Simulation summary

| crystal | space group | case | functional | remark | result |
|---|---|---|---|---|---|
| amorphous Ga-Zn oxide (Ga:Zn = 1:5) | - | Zn atom (bonded to 4 O; 3.38 Å from the defect) at an O vacancy holding one H (charge +1; as H on metal; the missing O was bonded to 2 Ga and 1 Zn; nearest metals Ga at 1.9 Å, Ga at 2.0 Å, Zn at 2.6 Å, Zn at 3.0 Å and Zn at 3.4 Å) | LAK on r2SCAN geometries | such values missed their lab check; a learned potential made the glass | quadrupole coupling C_Q of ⁶⁷Zn 19.9 MHz |
| the reaction H2* → 2 H* on Al-terminated Al3Ti(110) precovered with 11.4 Cl per nm² | - | 1.4 nm² cell | harmonic transition-state theory on optB88-vdW//rev-vdW-DF2 | the same calculation in rev-vdW-DF2 missed its lab check on clean surfaces' barriers; the surface itself rearranges; an adsorbed state may be short-lived; the layer has a lower arrangement that the search missed; the barrier may be far too high, as the path may not begin at the reactant's lowest pose; may include a further rebuilding of the surface; a lower path may have been missed; DFT didn't follow the whole path | log10 of the forward rate constant in s⁻¹ (200 °C) 1.8; log10 of the forward rate constant in s⁻¹ (300 °C) 3.2; log10 of the forward rate constant in s⁻¹ (400 °C) 4.1 |
| beta-Si3N4 | - | oxygen-on-nitrogen substitution paired with the nitrogen vacancy, N sites with 3 Si ligands, mean bond length 1.73 Å, and 3 Si ligands, mean bond length 1.74 Å, net spin moment 0 μB when the charge is 0 and 1 μB when it is -1, metastable geometry at charge 0 | HISS | this method missed its lab check | transition level above valence band (0/-1) 3.78 eV; transition level below conduction band (0/-1) 2.85 eV |
| Mn_1 on Ir(100) | - | - | GGA-PBEsol | the same calculation in r2SCAN+rVV10 missed its lab check on metal adatoms | adsorption energy from the free atom (negative if bound) -5.024 eV |
| cubic W | Im-3m | Sn impurity on the (110) surface, (5 4 -1) vicinal without reconstruction, 11.6 Å wide terraces separated by steps running along [1-11], Sn–Sn spacing 8.2 Å parallel to the steps | RPBE on rescaled PBEsol geometries | the same calculation in r2SCAN+rVV10 missed its lab check | binding energy to the step (from its best terrace site to its best step site, positive if it gathers at steps) 0.46 eV; change in the step energy per length (on moving the Sn from the terrace to the step) -55 meV/Å; log10 of the ratio of its best step site's occupancy to its best terrace site's (dilute Boltzmann estimate at 25 °C) 7.8; log10 of the ratio of its best step site's occupancy to its best terrace site's (dilute Boltzmann estimate at 200 °C) 4.9; log10 of the ratio of its best step site's occupancy to its best terrace site's (dilute Boltzmann estimate at 400 °C) 3.4 |
| bare, unpassivated (10-10) GaN | - | F atom (in C5HF6O2; bonded to C; F-C 1.34 Å; one of 3 alike) of reacted hexafluoroacetylacetone (enol) (split into C5HF6O2 (on Ga and N) and H (on N)), coverage = 1.01/nm2 | HSE06 ΔSCF on r2SCAN+rVV10 geometries | not checked against measurements; other products may be lower | core-level F 1s binding-energy shift (relative to F bonded to C in gaseous Hhfac, F-C 1.35 Å) -2.06 eV |
| aqueous cleavage of the Si-N bond of SiCl(OH)2-NHSiH3 (a cluster model of nitride with leftover Cl) by water (helped by NH3) | - | 1 M etchant, 3 more waters treated explicitly, associative channel | PBE0-D3(BJ)/SMD//B3LYP-D4 | this method missed its lab check; ωB97M-V's Si-N barriers are far below those from measured etch rates | Gibbs energy barrier at 25 °C (largest rise from the reactants or any minimum reached first) 58.0 kJ/mol; log10 of the Eyring rate per bond in s⁻¹ (25 °C, 1 mol/L of etchant) 2.6 |
| w-AlN | - | scandium-on-aluminum substitution paired with an yttrium-on-aluminum substitution, charge-state-specific ground-state geometry | HSE | its two charges lie on unlike sites or axes; not checked against measurements | transition level above the valence band top at a hydrostatic volume change of -1.5% (0/-1) 5.397 eV; transition level above the valence band top at a hydrostatic volume change of +1.5% (0/-1) 5.284 eV; transition level above the valence band top at -2% biaxial strain in the (001) plane (0/-1) 5.453 eV; transition level above the valence band top at +2% biaxial strain in the (001) plane (0/-1) 5.173 eV; transition level above the valence band top at -1% strain under uniaxial stress along [100] in the most favourable orientation (0/-1) 5.358 eV; transition level above the valence band top at +1% strain under uniaxial stress along [100] in the most favourable orientation (0/-1) 5.300 eV |
| substitutional vanadium on an zirconium site in a-ZrB2 | - | mean of the per-site values | r²SCAN | not checked against measurements; a learned potential made the glass | substitution energy (against bulk V and bulk Zr) 0.88 eV |
| h-BN | P63/mmc | Mg on B's site, at the measured lattice, charge 0, spin 1/2, about C1 symmetry, nucleus: Mg with 4 N at 1.90 to 2.17 Å, part of the defect, 1.99 Å from the atom with the most spin | r2SCAN on HSE06 geometries | - | quadrupole coupling eQVzz/h of ²⁵Mg 10.4 MHz; net spin on the atom (in its Voronoi cell) 0.003 electrons |
| alpha-Al2O3 | - | sodium-on-aluminum substitution, charge +1, spin 3/2, about C3 symmetry, nucleus: Al with 6 O at 1.81 to 2.03 Å, 1.88 Å from the atom with the most spin, mean of 3 alike | r2SCAN on HSE06 geometries | the ground state is unsure | quadrupole coupling eQVzz/h of ²⁷Al -5.21 MHz; net spin on the atom (in its Voronoi cell) -0.006 electrons |
| zinc-blende GaAs | - | selenium-on-arsenic substitution paired with hydrogen in an interstitial position, charge +1, spin 1/2, about C3v symmetry, nucleus: Ga with 4 As at 2.44 to 2.45 Å, 6.82 Å from the atom with the most spin, mean of 3 alike | DD-PBE0 on HSE06 geometries | this charge is never the stable one | net spin on the atom (in its Voronoi cell) 0.013 electrons |
| gas-phase dissociation LaCl2(OSiMe3) → LaCl2 + OSiMe3 | - | - | B2GP-PLYP-D3(BJ)//ωB97X-D3(BJ) | not checked against measurements | bond dissociation energy at 0 K 5.78 eV |
| gaseous SiF2I | - | name: difluoroiodosilyl radical | binary-encounter-Bethe (BEB) theory on G0W0 levels//ωB97X-D3(BJ) | this method missed its lab check | peak total electron-impact ionization cross section 9.81 Å² |
| wet-etch reaction in which NH2O⁻(aq) breaks the Si-Si bond of silicon native oxide modeled as a SiH(OSiH3)(SiH3)-SiH3 cluster | - | 1 M etchant, 3 more waters treated explicitly, associative channel | LC-ωPBE-D3(BJ)/SMD//B3LYP-D4 | this method missed its lab check | Gibbs energy of the first transition state relative to the separated reactants (Si-O forms and H transfer, 25 °C) 16.9 kJ/mol; Gibbs energy of the first intermediate relative to the separated reactants (adduct, 25 °C) -16.2 kJ/mol; Gibbs energy of the second transition state relative to the separated reactants (Si-Si breaks, 25 °C) 45.2 kJ/mol; Gibbs energy of the second intermediate relative to the separated reactants (with the bond broken and a new group on the center, 25 °C) 24.1 kJ/mol; Gibbs energy of the third transition state relative to the separated reactants (H transfer, 25 °C) 49.9 kJ/mol; Gibbs energy of the product complex relative to the separated reactants (25 °C) -94.3 kJ/mol |
| amorphous In-Zn oxide (In:Zn = 1:2) | - | O atom (neighbours Zn at 1.94 Å (which has 4 O), Zn at 1.95 Å (4 O), Zn at 2.06 Å (4 O), In at 2.07 Å (5 O)), defect-free, quenched sample 6, 1 eV broadening, energy scale calibrated to ZnO's measured peak | r2SCAN with half a core hole | not checked against measurements; a learned potential made the glass | peak cross-section of the O K-edge absorption (1st of 2 peaks) 1.17 Mb; peak cross-section of the O K-edge absorption (2nd of 2 peaks) 0.59 Mb |